{"compound": "Ca3Sn", "space_group": "P63/mmc", "system": "(0001) surface, 8.3 Å film", "method": "r2SCAN+D3(BJ)", "remark": "doubtful", "vacuum work function [eV]": 3.00}
{"compound": "(11-20) LaTaSi3 surface", "space_group": "P63/mmc", "system": "9.3 Å film", "method": "DFT (r2SCAN)", "vacuum work function [eV]": 4.33}
{"compound": "AuZn2Ga", "space_group": "P4/mmm", "system": "(110) surface, 4.9 Å film", "method": "DFT (PBEsol)", "vacuum work function [eV]": 4.50}
{"compound": "(11-20) La3Pd2Ag surface", "space_group": "R-3c", "system": "11.5 Å film", "method": "hybrid DFT (HSE06)", "vacuum work function [eV]": 2.53}
{"compound": "(100) LaRhPdIn2 surface", "space_group": "P4/nmm", "system": "4.5 Å film", "method": "vdW-DF3-opt1", "vacuum work function [eV]": 3.68}
{"compound": "(311) Fe3Ge surface", "space_group": "Pm-3m", "system": "4.3 Å film", "method": "DFT (PBEsol)", "remark": "doubtful: the cells may differ in a second way, such as a distortion that only some of them made, so their differences needn't come from the stated change", "vacuum work function [eV]": 4.56}
{"compound": "(001) Pd5AuIn6 surface", "space_group": "P2/m", "system": "14.0 Å film", "method": "DFT (r2SCAN)", "vacuum work function [eV]": 4.51}
{"compound": "Ta2RuAl3", "space_group": "P63/mmc", "system": "(10-10) surface, 13.3 Å film", "method": "optB88-vdW", "vacuum work function [eV]": 3.99}
{"compound": "(100) Sr2Sb surface", "space_group": "I4/mmm", "system": "9.9 Å film", "method": "DFT-LDA", "vacuum work function [eV]": 2.58}
{"compound": "(010) Ca2AgGaN surface", "space_group": "P21/m", "system": "7.2 Å film", "method": "BEEF-vdW", "vacuum work function [eV]": 3.06}
{"compound": "Ti2RuNiGe2", "space_group": "Pmn21", "system": "(100) surface, 11.4 Å film", "method": "hybrid DFT (HSE06)", "vacuum work function [eV]": 4.35}
{"compound": "VNi5", "space_group": "C2/m", "system": "(110) surface, 6.3 Å film", "method": "hybrid DFT (HSE06)", "vacuum work function [eV]": 4.71}
{"compound": "(001) Ta4In surface", "space_group": "I4/m", "system": "5.2 Å film", "method": "r2SCAN+SOC", "vacuum work function [eV]": 3.69}
{"compound": "(11-20) Ag3Cu surface", "space_group": "P-6m2", "system": "7.0 Å film", "method": "DFT-LDA", "remark": "doubtful: the cells may differ in a second way, such as a distortion that only some of them made, so their differences needn't come from the stated change", "vacuum work function [eV]": 4.77}
{"compound": "(101) Ir4CuAl5 surface", "space_group": "P4/mmm", "system": "8.8 Å film", "method": "vdW-DF-C09", "vacuum work function [eV]": 4.03}
{"compound": "(101) Ta4NiP surface", "space_group": "P4/mcc", "system": "3.8 Å film", "method": "DFT (r2SCAN)", "vacuum work function [eV]": 4.06}